DFT results

## sodium silver titanium chloride (NaAgTiCl6) [P312, trigonal]
r²SCAN+rVV10 results
field gradient Vzz (Na): -0.029 ×10²¹ V/m²
field gradient's asymmetry (Na): 0.00
quadrupole coupling size (Na): 0.072 MHz
highest NQR line (Na): 0.036 MHz
field gradient Vzz (Ag): 2.54 ×10²¹ V/m²
field gradient's asymmetry (Ag): 0.00